Computed values

Compound & Space group & System & Functional & Remark & Result \\
\hline
substitutional F on the O site in amorphous In-Zn-O (In:Zn = 1:5) & - & mean value from 5 sites with 4 Zn surrounding the replaced O & DFT-HSE06 & a learned potential made the glass; not checked against measurements; some of its traps are shallow in r2SCAN, and may ionise in a larger cell & transition level below conduction band (+1/-1) -1.13 eV \\
OH/H-terminated GaN(10$\bar{1}$0) (OH on every top Ga, H on every top N) with 1.0 OH nm⁻² exchanged for F & - & reaction OH(surface) + HF(g) → F(surface) + H2O(g), 0.99 nm² surface cell & rev-vdW-DF2//r2SCAN+rVV10 & not checked against measurements & mean reaction energy (from zero up to this coverage) -0.22 eV \\
tungstia & P2$_{1}$/c, #14 & Pd in an interstitial position (Pd$_\text{i}$) & G₀W₀@r2SCAN + r2SCAN relaxation energies & not converged with the cell's size; a lower state may be missing; a charge may not be stable; less sure for a partly filled d or f shell; the host's gap is unsure; a doubtful quasiparticle; not checked against measurements & transition level above valence band (+1/0) 3.23 eV \\
hydroxylated monoclinic HfO2(-111), with 2.3 terminal OH and 2.3 bridging OH per nm², after adding 6.1 HF per nm² & - & one impact of a neutral 25 eV Ar atom, incident along the normal, aimed at a point 0.1 Å from the highest Hf atom, on a line that passes 1.56 Å from H 0.9 Å above the top and 1.62 Å from H 0.8 Å above the top, slab at 0 K, depths below the host's highest atom, negative above it & r2SCAN molecular dynamics & the total energy wasn't well conserved; one trajectory, not a mean & kinetic energy of the slab (at 1.2 fs) 0.00 eV; kinetic energy of the slab (at 7.1 fs) 0.00 eV; kinetic energy of the slab (at 13 fs) 0.03 eV; kinetic energy of the slab (at 19 fs) 0.77 eV; kinetic energy of the slab (at 22.9 fs) 3.96 eV; kinetic energy of the slab (at 28.7 fs) 6.87 eV \\
α-cristobalite SiO2(101) with 4.9 single silanols per nm² & - & band of the antisymmetric deformation of CH3 bonded to Si (6 modes per cell) at the reacting site before the step O-SiMe3* + Sn(NMe2)4 → O-Sn(NMe2)3* + SiMe3(NMe2) (earlier: SiMe3(NMe2) binds at O-H and loses NMe2 as HNMe2), 1.6 nm² cell & r2SCAN+rVV10 & such values missed their lab check in r2SCAN+rVV10 & harmonic wavenumber of the band's lowest mode 1434 cm-1; harmonic wavenumber of the band's highest mode 1465 cm-1; harmonic wavenumber (as seen by a field normal to the surface) 1460 cm-1; harmonic wavenumber (as seen by a field parallel to the surface) 1449 cm-1 \\
gaseous GeH2(PMe3) & - & name: dihydrido(trimethylphosphine)germanium & binary-encounter-Bethe (BEB) theory on Hartree-Fock orbitals with an ωB97M-V threshold & this method missed its lab check & peak total electron-impact ionization cross section 17.0 Å² \\
reaction Ir(C2H4)2(acac)* → Ir(C2H4)2* + acac* on Ir(211) precovered with 2.2 Si per nm² & - & 1.82 nm² cell, acac: acetylacetonate & optB88-vdW//rev-vdW-DF2 & the same calculation in rev-vdW-DF2 missed its lab check on clean surfaces' barriers; an adsorbed state may be short-lived & activation barrier from the adsorbed reactant 0.58 eV \\
amorphous gallium-zinc oxide (1:5 Ga:Zn) & - & H atom (of a hydroxyl; nearest O at 0.984 and 1.88 Å; its O has Zn at 1.97 Å (which has 4 O), Zn at 2.06 Å (3 O), Zn at 2.36 Å (5 O)) at interstitial H (charge -1; as a hydroxyl; nearest metals Zn at 2.5 Å, Zn at 2.6 Å, Zn at 2.7 Å, Zn at 2.8 Å and Zn at 2.9 Å) & HSE06 on r2SCAN geometries & such values missed their lab check, which had only other elements; a learned potential made the glass; metals trap two of the electrons, and in HSE06 such forms are almost never as stable as charge +1; includes a lasting rearrangement of the glass & quadrupole coupling C_Q of ²H 0.239 MHz; field-gradient asymmetry η 0.05 \\
polar o-phase (Pca21) Hf$_{0.5}$Zr$_{0.5}$O$_{2}$ (001) layer between two grounded Si-terminated CoSi$_{2}$ (001) contacts & - & 8 cation planes thick, ordered alloy, fluorite-type CoSi2 strained to fit the film, abrupt single-domain model, polarization counted from cubic fluorite, with 1 O added for each outermost cation at its top interface, polarized away from the top interface, at the interface that the polarization points toward & r2SCAN+rVV10 & not checked against measurements; the electrode is strained by up to 5.1% & areal density of contacts from the film's Zr to the electrode's Si 15.1 per nm²; shortest length of contacts from the film's Zr to the electrode's Si 2.82 Å; mean length of contacts from the film's Zr to the electrode's Si 2.93 Å \\
N diffusion along the coincidence interface of Ru(0001) with Si-terminated 3C-SiC(111) & - & 4:3 coincidence cell, rotation angle 30°, SiC strained by 1.4% and 1.4% & RPBE & the same calculation in r2SCAN missed its lab check; an idealized interface & migration barrier of the interstitial N (along [2-1-10]) 1.69 eV; migration barrier of the interstitial N (along [01-10]) 1.69 eV \\
Cu on the Ni site at the coincidence interface between NiAl(110) and Si-terminated 3C-SiC(111) & - & solute coverage 1 atom per 1.16 nm², 10:14 coincidence cell, 10.9° rotation, SiC strained 1.4% and -0.6% & RPBE & the same calculation in r2SCAN missed its lab check; an idealized interface, with no sites tried inside the SiC; includes a transfer of charge that parted faces wouldn't have & Rice-Wang change in the work of separation per solute atom (negative if embrittling) (solute on the SiC fracture surface) 0.63 eV \\
inward diffusion of F at the Ni/Si-terminated NiSi(111) surface & - & axes b < a < c, the most weakly bound atom of an adsorbed layer of 5.2 F atoms/nm² (4 per cell), with the others left on the surface, from its most stable site up to 2.15 Å deep to that 2.15 to 4.3 Å deep & RPBE + harmonic transition-state theory on rescaled rev-vdW-DF2 geometries and vibrations & not checked against measurements; metastable, as a structure with another adatom moved lies lower & log10 of the rate constant in s⁻¹ (200 °C) 8.0; log10 of the rate constant in s⁻¹ (300 °C) 8.9; log10 of the rate constant in s⁻¹ (400 °C) 9.5 \\
bare surface of noncrystalline Al$_{2}$O$_{3}$ & - & etch step CCl4(g) → CCl3 (near the surface, with no covalent bond to it) + Cl (on 1 Al), with the surface's Al-O formed, where the CCl3 is held as a cation (CCl4 breaking its C-Cl bond), 1.11 nm² surface cell & RPBE//r2SCAN+rVV10 & not checked against measurements; one patch of a glass that a learned potential made & activation barrier (from the adsorbed state) 0.43 eV; transition-state energy (relative to the separated reactants) 0.70 eV; reverse barrier -0.03 eV; overall barrier (largest rise from any state to a later one) 0.73 eV \\
Si$_{2}$Cl$_{6}$* → SiCl$_{2}$SiCl$_{3}$* + Cl* on Co-precovered, Si-terminated CoSi$_{2}$(111) (5.4 Co/nm²) & - & surface cell area 1.12 nm² & harmonic transition-state theory on RPBE//rev-vdW-DF2 & the saddle is mainly another motion than the bond's breaking; may be too fast, as any rise to the separated fragments isn't counted; the reactant is unbound in this method, so this means little & log10 of the forward rate constant in s⁻¹ (200 °C) 9.7; log10 of the forward rate constant in s⁻¹ (300 °C) 10.2; log10 of the forward rate constant in s⁻¹ (400 °C) 10.5 \\
zinc blende gallium monophosphide & F$\bar{4}$3m, #216 & As-on-Ga substitution (AsGa), spin-polarized, total moment 0 μB at charge state +2 and 1 μB at charge state +1 & HISS & the same atoms are lower as another defect; such barriers missed their lab check, and real ones can be far lower & Marcus capture barrier (electron capture at charge +2) 1.39 eV; classical capture barrier from the configuration-coordinate curves (hole capture at charge +1) 0.72 eV; Marcus capture barrier (hole capture at charge +1) 0.56 eV \\
Ta$_{5}$N$_{6}$ & P6$_{3}$/mcm, #193 & H in an interstitial position (H$_\text{i}$), preferred site, H with 1 neighboring N, host N displaced from regular lattice positions, H referenced to gas-phase H$_{2}$ & RPBE on rescaled r2SCAN geometries & not checked against measurements; the real crystal is probably full of vacancies, unlike this ideal one & solution energy (without zero-point energy) 0.86 eV; solution energy (with zero-point energy from r2SCAN) 1.06 eV \\
V on graphene (one adsorbed atom) & - & - & r2SCAN+rVV10 & this method missed its lab check on metal adatoms & adsorption energy from the free atom (negative if bound) -1.094 eV \\
2H-aluminium nitride & - & Os-on-Al substitution (OsAl), spin-polarized, total moment 0 μB at charge state +1 and 1 μB at charge state 0 & DFT-r2SCAN & such barriers missed their lab check, and real ones can be far lower & Marcus capture barrier (electron capture at charge +1) 0.73 eV; classical capture barrier from the configuration-coordinate curves (hole capture at charge 0) 1.37 eV; Marcus capture barrier (hole capture at charge 0) 1.29 eV \\
F segregated to the coincidence interface between Cu(111) and Ti(0001) & - & 1 solute per 0.66 nm², 4:3 surface unit cell match, twist angle 30°, Ti strain -0.6% and -0.6% & DFT-r2SCAN & this method missed its lab check; an idealized interface, with no sites tried inside the Ti; the conductor would break within itself first & Rice-Wang change in the work of separation per solute atom (negative if embrittling) (solute on the Cu fracture surface) 0.00 eV; change in the work of separation per area (solute on the Cu fracture surface) 0.00 J/m² \\
Hg-doped InAs (F-43m, 6.25% of In sites substituted, 1.1×10²¹ cm⁻³) & - & ordered neutral dopants, r2SCAN+rVV10 lattice parameters of the pristine host, spin-orbit coupling neglected & LAK on r2SCAN geometries & not checked against measurements & Fermi level below the valence band edge (undoped host with as many holes in rigid bands) 0.273 eV; density of states at the Fermi level (undoped host with as many holes in rigid bands) 6.5e+21 per eV per cm³ \\
gaseous ScCl3(py) & - & name: trichloro(pyridine)scandium & binary-encounter-Bethe (BEB) theory on Hartree-Fock orbitals with an ωB97M-V threshold & not checked against measurements & total electron-impact ionization cross section at 12 eV 0.334 Å²; total electron-impact ionization cross section at 15 eV 3.22 Å²; total electron-impact ionization cross section at 20 eV 8.43 Å²; total electron-impact ionization cross section at 30 eV 15.8 Å²; total electron-impact ionization cross section at 50 eV 22.0 Å²; total electron-impact ionization cross section at 70 eV 23.3 Å² \\
β-Si$_{3}$N$_{4}$(0001) at surface densities of 6.0 Cl nm⁻² and 6.0 NH nm⁻² & - & etch step (*N)2(*NH)SiCl + HF(g) → (*N)2SiClF + *NH2 (HF breaking the Si-N back bond (to *NH)), 1.50 nm² surface cell & r2SCAN+rVV10 & one edge is a state of the slab's back & highest occupied level of the slab (before the step, relative to vacuum) -6.42 eV; lowest unoccupied level of the slab (before the step, relative to vacuum) -1.85 eV \\
reaction Zr(CH3CH(CH2)CH3)I3* → Zr(CH3C(CH2)CH3)I3* + H* on Al-terminated D023-ZrAl3(110) & - & - & RPBE//rev-vdW-DF2 & this method puts whole depositions too far uphill & reaction energy (each species adsorbed separately) 0.20 eV \\
amorphous 2:1:1 indium-gallium-zinc oxide & - & O atom (bonded to 2 Ga and 1 Zn; to 1 In, 2 Ga and 1 Zn without the defect; 1.63 Å from the defect) at an O vacancy (charge +2; the missing O was bonded to 2 Ga and 1 Zn; nearest metals Ga at 1.8 Å, Zn at 1.9 Å, Ga at 2.7 Å, Ga at 2.7 Å and Ga at 3.4 Å) & LAK on r2SCAN geometries & such values missed their lab check; a learned potential made the glass & quadrupole coupling C_Q of ¹⁷O 4.57 MHz \\
polar orthorhombic (Pca21) ZrO$_{2}$ with C on 1.56% of the anion sites and compensating vacancies on 1.56% of the O sites & - & σ = 0, Zr$_{32}$CO$_{62}$ cell, lowest unconstrained +P → −P path found for 32 f.u. & HSE06 on r2SCAN+rVV10 geometries & - & theoretical band gap (at the transition state) 3.96 eV \\
reaction TiI4(g) + 2 SiHCl3(g) + 2 H2(g) → TiSi(s) + SiCl4(g) + 2 HCl(g) + 4 HI(g) & - & - & RPBE//rev-vdW-DF2 & this method missed its lab check, putting depositions too far uphill & electronic reaction energy 4.41 eV; reaction free energy with each gas at 1 bar (200 °C) 3.08 eV; reaction free energy with each gas at 1 bar (300 °C) 2.83 eV; reaction free energy with each gas at 1 bar (400 °C) 2.59 eV \\
O dangling bond (backed by one Si) with F in place of the O near the interface of SiO2 on Si(110) & - & d$_{int}$ = 5.8 Å (in a-SiO$_{2}$, from interface #1) & DFT-HSE06 & one site in one model; not checked against measurements & passivation reaction energy (negative if exothermic) exchanging atoms with F2 molecules and O2 molecules (Fermi level at mid-gap of Si) -2.91 eV \\
As dangling bond backed by one As atom, one Ga atom and one In atom near the Al$_{2}$O$_{3}$ interface with the As-terminated (001) face of In$_{0.5}$Ga$_{0.5}$As & - & 1.4 Å into the In0.5Ga0.5As from interface 2, the lower As-terminated (001) face of In0.5Ga0.5As against Al2O3, total charge 0, reaction: among the atoms of As-H + HF, a step that breaks As-H, As-H and Al-F and forms As-F and H-H & RPBE & one path at one site in one model; the end is hardly a minimum; not checked against measurements & reaction energy (final less initial state) 1.79 eV \\
clean β-Ga$_{2}$O$_{3}$(010) slab & - & Ti atom (in Cl3Ti; bonded to 3 Cl, and to 2 O of the surface) of the adsorbed product of the step TiCl4 → TiCl3* + Cl*, coverage 0.73 × 10¹⁴ cm⁻² & HSE06 ΔSCF on r2SCAN+rVV10 geometries & not checked against measurements; the surface is metastable, as it has a lower form; the product may have lower forms; less sure, as electrons probably drifted into a level that the hole pulls down; less sure for a transition metal in a compound & core-level Ti 2p3/2 binding-energy shift (relative to Ti bonded to 4 Cl in gaseous TiCl4) -0.98 eV \\
SiH$_{2}$CH$_{3}$* → SiHCH$_{3}$* + H* on Si-terminated ZrSi$_{2}$(021) (c < a < b) & - & - & harmonic transition-state theory on r2SCAN+rVV10//rev-vdW-DF2 & the same calculation in rev-vdW-DF2 missed its lab check on barriers & log10 of the forward rate constant in s⁻¹ (200 °C) 8.8; log10 of the forward rate constant in s⁻¹ (300 °C) 9.5; log10 of the forward rate constant in s⁻¹ (400 °C) 10.1; log10 of the backward rate constant in s⁻¹ (300 °C, per site at unit coverages) 5.9 \\
amorphous 4:1:1 indium-gallium-zinc oxide & - & O atom (neighbours Zn at 1.93 Å (which has 4 O), In at 2.11 Å (6 O), In at 2.15 Å (5 O), In at 2.53 Å (4 O); 3.1 Å from the defect) at an O vacancy (charge 0; the missing O was bonded to 4 In; nearest metals In at 1.8 Å, In at 2.1 Å, In at 2.2 Å, In at 2.8 Å and In at 3.5 Å), broadened by 1 eV, energy scale aligned to the experimental peak of ZnO & LAK with a full core hole on r2SCAN geometries & not checked against measurements; a learned potential made the glass; includes a lasting rearrangement of the glass & peak cross-section of the O K-edge absorption (1st of 4 peaks) 0.99 Mb; peak cross-section of the O K-edge absorption (2nd of 4 peaks) 0.69 Mb; peak cross-section of the O K-edge absorption (3rd of 4 peaks) 0.60 Mb; peak cross-section of the O K-edge absorption (4th of 4 peaks) 0.37 Mb \\
O vacancy with added H near the amorphous La$_{2}$O$_{3}$/amorphous SiO$_{2}$ interface & - & d$_{int}$ = 1.8 Å (in a-La$_{2}$O$_{3}$, from interface #1) & DFT-HSE06 & one site in one model & net spin moment (charge state -1) 0.00 μB; length of the H atom's shortest bond, to La (charge state -1) 2.448 Å; intrinsic atomic orbital (IAO) charge of the H atom (charge state -1) -0.34 e; largest Hirshfeld spin of one atom, on La (charge state -1) 0.14 μB \\